First-principles data

DFT-r2SCAN gives the (10-10) surface of Zr3GaC2 in P63/mmc a surface energy of 1.87 J/m2.
DFT-r2SCAN predicts that InBiO4 in Cmmm has an elongation of the equilibrium shape of 1.36, a flatness of the equilibrium shape of 1.27, a share of the equilibrium shape on its main form of face of 53 %, a mean surface energy of the equilibrium shape of 0.849 J/m², a formation energy of a 5 nm particle of -1.201 eV per atom and a sphericity of the equilibrium shape of 0.86.